r2SCAN+D3(BJ) gives MgCdSn2O4 (space group Pmm2, orthorhombic) (remark: doubtful) an electron effective mass of 0.41 m_e.
MVS predicts that K2TiBr4I2 (space group C2/m, monoclinic) (at 6 GPa) (remark: doubtful) has an electron effective mass of 1.24 m_e.
LAK predicts that Sc2VPO8 (space group I-4m2) (at 3 GPa) has an electron effective mass of 1.69 m_e.
GGA-PBEsol predicts that wurtzite gallium phosphide has an electron effective mass of 0.18 m_e. When GaP (F-43m) is measured, the electron mass is 0.25 m_e (n-type, cyclotron mass, B along [100], pulsed-field cyclotron resonance).
WC predicts that Hf3SnO8 (space group R-3m, rhombohedral) (at 15 GPa) (remark: doubtful) has an electron effective mass of 1.30 m_e.
r²SCAN predicts that hafnium germanate (HfGeO4) (space group Cmmm, orthorhombic) has an electron effective mass of 0.37 m_e.
r²SCAN gives InAl2B2Sb4P (space group Imm2, orthorhombic) (using the InAl2B2Sb4As cell parameters) an electron effective mass of 0.20 m_e.
vdW-DF-C09 predicts that BaCaTi2O6 (space group Amm2, orthorhombic) has an electron effective mass of 0.66 m_e.